Computed values

Mg at the fcc Cu Σ27(115)[1-10] symmetric tilt grain boundary, 1 solute atom per 1.00 nm² / r2SCAN (remark: only its sign was checked against measurements) / change in Griffith work of interfacial separation per solute atom (Rice-Wang, negative if embrittling), solute at the energetically preferred site on either fracture surface -0.32 eV / change in work of separation per unit area (solute at its most stable site on either fracture surface) -0.05 J m⁻²
arsenic at the Σ7 (21-30)[0001] symmetric tilt grain boundary in hcp ruthenium, 1 solute atom per 0.61 nm² / RPBE (remark: only its sign in r2SCAN was checked against measurements; the host has moments that may be an artifact) / change in Griffith work of interfacial separation per solute atom (Rice-Wang, negative if embrittling), solute at the energetically preferred site on either fracture surface -1.72 eV
La at the bcc Mo Σ5 (310)[001] symmetric tilt GB, 1 solute atom per 0.78 nm² / r2SCAN (remark: only its sign was checked against measurements) / change in Griffith work of interfacial separation per solute atom (Rice-Wang, negative if embrittling), solute at the energetically preferred site on either fracture surface -3.65 eV / change in work of separation per unit area (solute at its most stable site on either fracture surface) -0.75 J m⁻²
Mg substituting for Si at the coincidence interface of tetragonal WSi2(110) with Ti-terminated TiN(111), one solute atom per 0.71 nm², matched at 4:9 surface cells, rotated by 0.2°, TiN strained by 1.2% and 0.4% / PBEsol (remark: the same calculation in r2SCAN missed its lab check; an idealized interface, with no sites tried inside the TiN; the conductor would break within itself first) / solute-induced change in the work of separation per solute atom in the Rice-Wang model, solute on the TiN side after fracture (negative = embrittling) -0.13 eV
aluminum segregated at the Cu(111)∥W(110) coincidence interface, solute coverage 1 atom per 1.11 nm², 10:8 coincidence cell, 5.3° rotation, W strained -0.3% and -2.3% / RPBE (remark: the same calculation in r2SCAN missed its lab check; an idealized interface, with no sites tried inside the W; the conductor would break within itself first) / Rice-Wang change in work of separation per solute atom, solute on the W fracture surface (negative if embrittling) 0.49 eV
S at the Σ3 (111)[1-10] symmetric tilt grain boundary in bcc W, one solute atom per 0.70 nm² / RPBE (remark: only its sign in r2SCAN was checked against measurements) / change in Griffith work of interfacial separation per solute atom (Rice-Wang, negative if embrittling), solute at the energetically preferred site on either fracture surface -2.17 eV
grain-boundary F in fcc Au, S11 (113)[1-10] symmetric tilt boundary, 1 solute atom per 0.71 nm² / r2SCAN (remark: only its sign was checked against measurements) / free-surface minus interface segregation energy per solute atom (Rice-Wang, negative = embrittling), with the solute at its as-cleaved surface site -0.68 eV / solute-induced change in work of separation, without solute migration to a more stable surface site -0.15 J m⁻²
V at the coincidence interface of Ru(0001) with β-Si3N4(0001), one solute atom per 1.58 nm², matched at 25:3 surface cells, rotated by 30°, Si3N4 strained by 2.6% and 2.6% / RPBE (remark: the same calculation in r2SCAN missed its lab check; an idealized interface, with no sites tried inside the Si3N4; the fracture surfaces are metastable) / Rice-Wang change in work of separation per solute atom, solute on the Ru fracture surface (negative if embrittling) 0.06 eV
interstitial F at the coincident interface between θ-phase CuAl2(001) with Al termination and WC-prototype TaN(0001) with Ta termination, solute coverage 1 atom per 1.08 nm², 3:15 coincidence cell, 15° rotation, TaN strained 0.1% and -3.7% / PBEsol (remark: the same calculation in r2SCAN missed its lab check; an idealized interface, with no sites tried inside the TaN; the conductor would break within itself first; the fracture surfaces are metastable) / solute-induced change in the work of separation per solute atom in the Rice-Wang model, solute on the TaN side after fracture (negative = embrittling) -1.25 eV
Cr segregant at the coincidence interface between Mo(110) and β-Si3N4(0001), solute coverage 1 atom per 1.05 nm², 15:2 coincidence cell, 19.5° rotation, Si3N4 strained 3.6% and 1.5% / PBEsol (remark: the same calculation in r2SCAN missed its lab check; an idealized interface, with no sites tried inside the Si3N4; the fracture surfaces are metastable; the parted face has a broken bond, near which the guest sits; includes a transfer of charge that parted faces wouldn't have) / solute-induced change in the work of separation per solute atom in the Rice-Wang model, solute on the Si3N4 side after fracture (negative = embrittling) -1.25 eV
Ag segregated at the Σ3 (112)[1-10] symmetric tilt grain boundary in fcc Ir, 1 solute atom per 0.72 nm² / PBEsol (remark: only its sign in r2SCAN was checked against measurements) / free-surface minus interface segregation energy per solute atom (Rice-Wang, negative = embrittling), with the solute at its as-cleaved surface site -0.45 eV
Al-site Ti at the commensurate Al3Sc(111)/TiN(111) heterointerface, N-terminated on the TiN side, solute coverage 1 atom per 0.87 nm², 1:4 coincidence cell, 0° rotation, TiN strained -3.4% and -3.4% / RPBE (remark: the same calculation in r2SCAN missed its lab check; an idealized interface, with no sites tried inside the TiN; the conductor would break within itself first) / solute-induced change in the work of separation per solute atom in the Rice-Wang model, solute on the Al3Sc side after fracture (negative = embrittling) 1.66 eV
Pb segregant at the coincidence interface between Cu(111) and β-Si3N4(0001), solute coverage 1 atom per 0.50 nm², 9:1 coincidence cell, 0° rotation, Si3N4 strained -0.3% and -0.3% / RPBE (remark: the same calculation in r2SCAN missed its lab check; an idealized interface, with no sites tried inside the Si3N4; the conductor would break within itself first; the fracture surfaces are metastable) / Rice-Wang change in work of separation per solute atom, solute on the Cu fracture surface (negative if embrittling) -1.39 eV
F in an interstitial site at the CsCl-type NiAl Σ7 (321)[-111] symmetric tilt grain boundary, 1 solute atom per 0.92 nm² / RPBE (remark: not checked against measurements) / free-surface minus interface segregation energy per solute atom (Rice-Wang, negative = embrittling), with the solute at its as-cleaved surface site -0.64 eV
Ta at the coincidence interface of Cu(111) with Ta-terminated trigonal Ta2N(0001), solute coverage 1 atom per 0.72 nm², 13:9 coincidence cell, 13.9° rotation, Ta2N strained -1.2% and -1.2% / r2SCAN (remark: this method missed its lab check; an idealized interface, with no sites tried inside the Ta2N; the conductor would break within itself first) / solute-induced change in the work of separation per solute atom in the Rice-Wang model, solute on the Ta2N side after fracture (negative = embrittling) 0.97 eV / change in interfacial work of separation ΔW_sep per area, solute on the Ta2N side after fracture 0.22 J m⁻²
substitutional Cu on Ta sites at the (11-22) twin boundary of WC-type TaN, 1 solute atom per 0.84 nm² / RPBE (remark: not checked against measurements) / change in Griffith work of interfacial separation per solute atom (Rice-Wang, negative if embrittling), solute at the energetically preferred site on either fracture surface -0.83 eV
W substituting for Al at the coincidence interface of Al-terminated θ-CuAl2(001) with Ti(0001), one solute atom per 1.08 nm², matched at 3:15 surface cells, rotated by 15°, Ti strained by 0.1% and -3.6% / RPBE (remark: the same calculation in r2SCAN missed its lab check; an idealized interface, with no sites tried inside the Ti; the partner has distorted; the interface was relaxed in a higher electronic state; the conductor would break within itself first; the fracture surfaces are metastable) / solute-induced change in the work of separation per solute atom in the Rice-Wang model, solute on the CuAl2 side after fracture (negative = embrittling) 0.97 eV
Fe at the Ru/TiN coincidence phase boundary, (0001) plane of Ru against the Ti-terminated (111) plane of TiN, solute coverage 1 atom per 1.01 nm², 16:13 coincidence cell, 13.9° rotation, TiN strained 0.3% and 0.3% / PBEsol (remark: the same calculation in r2SCAN missed its lab check; an idealized interface, with no sites tried inside the TiN; the conductor would break within itself first) / Rice-Wang change in work of separation per solute atom, solute on the Ru fracture surface (negative if embrittling) 0.01 eV
Mn replacing Al at the coincidence-site interface joining the (111) face of Al3Sc to the Si-terminated (111) face of 3C-SiC, solute coverage 1 atom per 1.16 nm², 4:13 coincidence cell, 13.9° rotation, SiC strained 4.1% and 4.1% / PBEsol (remark: the same calculation in r2SCAN missed its lab check; an idealized interface, with no sites tried inside the SiC; the conductor would break within itself first; includes a transfer of charge that parted faces wouldn't have) / solute-induced change in the work of separation per solute atom in the Rice-Wang model, solute on the SiC side after fracture (negative = embrittling) 1.08 eV
interfacial Nb in the Cu(111)/N-TaN(0001) coincidence interface (N-terminated TaN, WC structure type), solute coverage 1 atom per 0.66 nm², 4:3 coincidence cell, 30° rotation, TaN strained -0.6% and -0.6% / r2SCAN (remark: this method missed its lab check; an idealized interface, with no sites tried inside the TaN; may depend strongly on the coverage; the two sides sheared, so it depends on the coverage; the fracture surfaces are metastable) / Rice-Wang change in work of separation per solute atom, solute on the Cu fracture surface (negative if embrittling) 2.91 eV / Δ(2γ_int), solute on the Cu fracture surface 0.70 J m⁻²
C at the coincidence interface of Cu(111) with C-terminated 3C-SiC(-1-1-1), solute coverage 1 atom per 0.72 nm², 13:9 coincidence cell, 13.9° rotation, SiC strained -1.4% and -1.4% / r2SCAN (remark: this method missed its lab check; an idealized interface, with no sites tried inside the SiC; includes a transfer of charge that parted faces wouldn't have) / solute-induced change in the work of separation per solute atom in the Rice-Wang model, solute on the SiC side after fracture (negative = embrittling) -0.34 eV / change in interfacial work of separation ΔW_sep per area, solute on the SiC side after fracture -0.08 J m⁻²
interfacial Zr in the Rh(111)/Ta-TaN(0001) coincidence interface (Ta-terminated TaN, WC structure type), solute coverage 1 atom per 1.00 nm², 16:13 coincidence cell, 13.9° rotation, TaN strained 1.5% and 1.5% / PBEsol (remark: the same calculation in r2SCAN missed its lab check; an idealized interface, with no sites tried inside the TaN; the conductor would break within itself first) / Rice-Wang change in work of separation per solute atom, solute on the Rh fracture surface (negative if embrittling) -0.46 eV
Rh-site P at the [1-10] symmetric tilt Σ3 (111) grain boundary in CsCl-type RhAl, 1 solute atom per 0.61 nm² / PBEsol (remark: not checked against measurements; the fracture surfaces are metastable) / change in Griffith work of interfacial separation per solute atom (Rice-Wang, negative if embrittling), solute at the energetically preferred site on either fracture surface -1.63 eV
Cu replacing Co at the coincident-site interface formed by Si-terminated CoSi2(111) and Ru(0001), solute coverage 1 atom per 0.86 nm², 7:13 coincidence cell, 5.2° rotation, Ru strained 2% and 2% / PBEsol (remark: the same calculation in r2SCAN missed its lab check; an idealized interface, with no sites tried inside the Ru; the conductor would break within itself first) / Rice-Wang change in work of separation per solute atom, solute on the Ru fracture surface (negative if embrittling) 1.23 eV